Computed values

compound; symmetry; case; functional; remark; result
GaAlP2; P-4m2, no. 115; (100) plane strained biaxially by -1.6%; DFT-PBEsol; -; "hole eff. mass (directional harmonic avg.) 0.283 m_e; energy difference ΔE with respect to the unstrained lattice 6.066 meV/atom; avg. in-plane stress (+ = tension) -2.943 GPa"
Bi2SeTe2; -; sheet, -1% uniaxial strain in its plane, at right angles to a shortest lattice vector; DFT-PBE; doubtful: the k-points may have missed a band edge, or a crossing of bands; hole eff. mass (directional harmonic avg.) 0.572 m_e
rock-salt AgCl; Fm-3m; +4.5% shear strain between [001] and [110]; r2SCAN+rVV10; doubtful; hole eff. mass (directional harmonic avg.) 0.676 m_e
NaBiS2; I41/amd; +3% biaxial strain in the (001) plane; rVV10; -; hole eff. mass (directional harmonic avg.) 0.209 m_e
GaScBN3; P3m1, no. 156; at the lattice parameters of GaAlBN3; DFT-r2SCAN; doubtful; hole eff. mass (directional harmonic avg.) 0.746 m_e
MgSnO2; Imma, no. 74; -; r2SCAN+D3(BJ); -; hole eff. mass (directional harmonic avg.) 0.496 m_e
InAlPAs; Pmm2, no. 25; sheared by +1.5% between the [100] and [001] axes; PBEsol+D3(BJ); -; "hole eff. mass (directional harmonic avg.) 0.195 m_e; energy difference ΔE with respect to the unstrained lattice 0.766 meV/atom; shear stress component 0.699 GPa"
LaAlO3; I4/mcm, no. 140; sheared by +4.5% between the [110] and [001] axes; DFT-PBEsol; doubtful; hole eff. mass (directional harmonic avg.) 0.981 m_e
SnGeSi2O8; Imm2; +2% biaxial strain in the (010) plane; BLYP; -; hole eff. mass (directional harmonic avg.) 1.399 m_e
CsCu3S2; P-3m1, no. 164; -3% axial strain in the [1-100] direction; WC; -; hole eff. mass (directional harmonic avg.) 0.689 m_e
SnWO5; Pm; +3% shear strain between [001] and [010]; DFT-PBEsol; -; "hole eff. mass (directional harmonic avg.) 2.132 m_e; shear stress component 1.370 GPa"
gamma-LiAlO2; -; -; DFT-r2SCAN; -; hole eff. mass (directional harmonic avg.) 2.566 m_e
AlB5P6; Cm, no. 8; +0.8% axial strain in the [100] direction; GFN1-xTB (tight binding); -; "hole eff. mass (directional harmonic avg.) 0.230 m_e; energy difference ΔE with respect to the unstrained lattice 0.621 meV/atom; uniaxial stress (tension positive) 1.845 GPa"
HgZnPI; Pmm2, no. 25; ε_biax = +2% in the (001) plane, all other strains zero; DFT-PBEsol; -; "hole eff. mass (directional harmonic avg.) 0.392 m_e; energy difference ΔE with respect to the unstrained lattice 6.880 meV/atom; avg. in-plane stress (+ = tension) 1.948 GPa"
SnSiGe2O8; P-1, no. 2; (001) plane strained biaxially by +0.5%; DFT-r2SCAN; -; "hole eff. mass (directional harmonic avg.) 1.363 m_e; energy difference ΔE with respect to the unstrained lattice 0.535 meV/atom; avg. in-plane stress (+ = tension) 2.218 GPa"
GaSe; -; sheet, on the lattice of GaS; RPBE; -; hole eff. mass (directional harmonic avg.) 0.256 m_e
Sc2Ti2O7; Fd-3m, no. 227; -; mBJ; doubtful; hole eff. mass (directional harmonic avg.) 1.224 m_e
MgCdSnGeO6; R3, no. 146; -; vdW-DF-cx; -; hole eff. mass (directional harmonic avg.) 1.937 m_e
AlBN2; P-3m1; at 1 GPa; PBE+D3(BJ); -; hole eff. mass (directional harmonic avg.) 2.602 m_e
SnGe4Te5; Cm, no. 8; (001) plane strained biaxially by +2.4%; DFT-r2SCAN; doubtful: the k-points may have missed a band edge, or a crossing of bands; hole eff. mass (directional harmonic avg.) 0.112 m_e
SrTiO3; P63/mmc, no. 194; [1-100] axis strained by +2%, remaining dimensions unchanged; DFT-PBEsol; -; "hole eff. mass (directional harmonic avg.) 1.673 m_e; energy difference ΔE with respect to the unstrained lattice 3.350 meV/atom; uniaxial stress (tension positive) 4.719 GPa"
rorisite (CaFCl); P4/nmm, no. 129; -; DFT-PBE; doubtful; hole eff. mass (directional harmonic avg.) 6.353 m_e
CdPO3; R3, no. 146; -; DFT (LDA); doubtful; hole eff. mass (directional harmonic avg.) 5.069 m_e
Sc2InAl2N5; R-3m, no. 166; -; LAK; -; hole eff. mass (directional harmonic avg.) 0.691 m_e